DFT results

1. Ta3C2 (R-3m, #166), Zr_Ta (6-fold site), 1 of 21 replaced: r2SCAN+D3(BJ)-ATM substitution energy E_sub -0.64 eV
2. Ni2CuAl5 (R3m), (11-20) surface, 5.6 Å film: HSE06 hybrid DFT calculated energy gap 0.00 eV
3. KMgH9C2O10 (P-1), neutral O interstitial, 46-atom cell: r2SCAN meta-GGA total spin magnetic moment of the cell 2 μB
4. Zr4Zn3Al (P4/mmm, #123), (110) face, 10.8 Å thick film: DFT (PBEsol) γ_surf 1.77 J/m2